HSE06 run on diamond cubic Si in Fd-3m, Sn on Si's site next to Zn on Si's site, charge -1, spin 1/2, about C3v symmetry, nucleus: Si with 3 Si at 2.34 to 2.35 Å and 1 Sn at 2.53 Å, 2.53 Å from the atom with the most spin, mean of 3 alike (remark: the isotropic part lacks core polarization) finished: isotropic ²⁹Si hyperfine coupling a = -3.90 MHz, axial ²⁹Si hyperfine coupling b (A∥ = a + 2b) = -3.69 MHz
LAK on r2SCAN geometries run on amorphous In2O3, In atom (bonded to 6 O at 2.12 to 2.32 Å), no defects, quench #3 (remark: such values missed their lab check, which had only other elements; a learned potential made the glass; the sign means little, as η is near 1) finished: quadrupole coupling C_Q of ¹¹⁵In = -144 MHz